Calculated properties

Crystal & System & Theory & Remark & Result \\
\hline
wurtzite-type Al0.75Sc0.25N with lanthanum substituted on 8.33% of the cation sites & (0001) film, 0% epitaxial strain, one Al32Sc12La4N48 SQS supercell, single-domain state & DFT (PBEsol) & not checked against measurements & piezoelectric constant e33 2.44 C m⁻²; piezoelectric constant e31 -0.67 C m⁻²; piezoelectric constant e15 -0.44 C m⁻²; piezoelectric modulus e31,f of a laterally clamped film -2.02 C m⁻² \\
Hf0.5Zr0.5O2:Y (Pca2₁, 6.25% cation-site substitution, 1.56% of O sites vacant for charge balance) & film orientation (001), biaxial strain -1%, alloy model: one Hf15Zr15Y2O63 SQS, domain state: single, tensor axes: 1 = long axis, 3 = P direction from the fluorite reference & DFT (r2SCAN) & not checked against measurements & piezoelectric constant e33 -0.96 C m⁻²; piezoelectric constant e31 -1.04 C m⁻²; piezoelectric constant e32 -1.52 C m⁻²; piezoelectric constant e15 -0.12 C m⁻²; piezoelectric constant e24 0.72 C m⁻² \\